DFT results

Formula; Space group; Case; Method; Remark; Result; measured
Mn3Cu; P4/nmm; (001) surface; DFT (r2SCAN); -; workfunction 4.31 eV; -
CuCdZnTe3; P-3m1; (0001) surface; r2SCAN+rVV10; -; workfunction 6.06 eV; -
Cu6BiO8; #148; -; DFT (r2SCAN); -; calculated Eg 0.00 eV; -
ZrHf2InRb3CsSbO12; #156; -; DFT (PBEsol); -; "hydrogenic donor binding energy 37.7 meV; donor Bohr radius 11.6 angstrom; static dielectric constant for point-charge screening 15.9"; -
Nb5Ge3; #193; -; DFT (r2SCAN); -; E_form -0.48 eV/atom; -
Hf3CuS6; #162; -; DFT (r2SCAN); -; E_form -1.55 eV/atom; -
Pt17AgS36; #164; -; HSE06+D3; the magnetic order is undecided; net spin moment 0.02 μ_B/atom; -
In2P3N7; #113; -; DFT (r2SCAN); -; "crystallographic density Dx 5.36 g/cc; decomposition energy ΔEd (compound minus competing phases) 25 meV per atom; E_coh 4.46 eV/atom"; -
VAl3O6; #5; -; r2SCAN+U; -; "largest site-resolved magnetic moment 1.49 μB; saturation magnetization 0.00 T; E(lowest non-FM order) − E(FM) -45 meV per magnetic atom"; -
BiAs3O6; #212; -; DFT (r2SCAN); -; compression modulus 15 GPa; -
NiBF5; #62; -; r2SCAN+U+rVV10; -; atomic volume 11.3 Å^3/atom; -
GeSi7; #166; -; r2SCAN+rVV10; -; "crystallographic density Dx 2.75 g/cc; decomposition energy ΔEd (compound minus competing phases) 4 meV per atom; E_coh 4.72 eV/atom"; -
tungsten disilicide (WSi2); #70; -; DFT (r2SCAN); -; E_form -0.29 eV/atom; WSi2 (I4/mmm): formation enthalpy = -94.1 kJ/mol, or -0.325 eV/atom (298 K)
Ru8B3; #194; -; DFT (r2SCAN); -; net spin moment 0.00 μ_B/atom; -
Sc2Sr2O5; #46; -; hybrid DFT (HSE06); -; "calculated minimum direct energy gap 4.75 eV; calculated band gap with SOC 4.75 eV; crystallographic density Dx 4.29 g/cc; decomposition energy ΔEd (compound minus competing phases) 23 meV per atom"; -
Zn2Ge2AsP3; #5; -; NEVPT2; -; "Co²⁺ ⁴T_1(F) absorption band energy 1.14 eV; Co²⁺ ⁴T_1(P) band position 2.50 eV"; -
Cd3MgCa8As4Te6; #6; -; r2SCAN+rVV10; -; compression modulus 48 GPa; -
HfMgLi2O4; #13; -; DFT (r2SCAN); -; net spin moment 0.00 μ_B/atom; -
Ti5ON4; #71; -; DFT (r2SCAN); -; compression modulus 280 GPa; -
FeMnGe; #189; -; DFT (r2SCAN); -; "largest site-resolved magnetic moment 3.32 μB; saturation magnetization 1.55 T; unsigned degree of spin polarisation at EF 67 %; E(lowest non-FM order) − E(FM) 48.2 meV per magnetic atom"; -
Pt5Ir3P3; #160; -; DFT (r2SCAN); -; compression modulus 245 GPa; -
Zn8Pd24RhY6Ba6; #160; -; DFT (r2SCAN); -; "crystallographic density Dx 8.35 g/cc; decomposition energy ΔEd (compound minus competing phases) 71 meV per atom; E_coh 4.07 eV/atom; density of states at the Fermi level 0.37 per eV per atom"; -
Co3GaB; Pm-3m; (111) surface; DFT (r2SCAN); -; surface energy 2.02 J m-2; -
BiLaO; #129; compare: mixture; DFT (PBEsol); -; "GGA-PBEsol atomic volume 23.96 Å^3/atom; PBEsol formation energy -2.246 eV/atom"; -
CsK3MgI6; R-3c; -; DFT (r2SCAN); -; atomic volume 44.3 Å^3/atom; -
Li5Be2Mo8Si14N32; P-3m1; -; r2SCAN+rVV10; -; "weighted surface energy γ̄ (Wulff shape) 0.94 J m-2; percentage of total facet area from the dominant form in the equilibrium morphology 78 %; flatness of the Wulff construction 6.52; elongation of the Wulff polyhedron 1; Wadell sphericity of the Wulff polyhedron 0.54; formation energy of a 5 nm nanoparticle -1.027 eV/atom"; -
LiSi8As3; #11; (001)-oriented surface; DFT (r2SCAN); on (001), O next to Li, H to As and Li; "r²SCAN barrier height ΔE‡ for dissociating adsorbed H2O 0.56 eV; transition-state energy ETS for dissociative adsorption of H2O (r²SCAN) -0.51 eV"; -
TaSr2Rb3O6; #12; -; DFT (r2SCAN); -; r2SCAN electronic dielectric constant 3.40; -
zinc titanium nitride (ZnTiN2); #4; (101)-oriented surface; r2SCAN+rVV10; -; valence band maximum below the vacuum level 4.98 eV; -
Zn2SiSe4; I-4; (123) surface; r2SCAN+rVV10; -; surface energy 0.73 J m-2; -
Ta3LuO9; #26; -; DFT (r2SCAN); -; net spin moment 0.00 μ_B/atom; -
ReCs3O5; #63; -; DFT (r2SCAN); -; atomic volume 21.7 Å^3/atom; -